Computed values

| formula | case | functional | length of the new O-H bond in the product [Å] |
|---|---|---|---|
| α-cristobalite SiO2(101) surface with 4.9 single silanols/nm² | etch step (*O)SiF(CH3)2 + H2O(g) → *OH + SiF(CH3)2(OH)(g) (H2O breaking the last Si-O back bond), cell area 1.63 nm² | r2SCAN+rVV10 | 0.97 |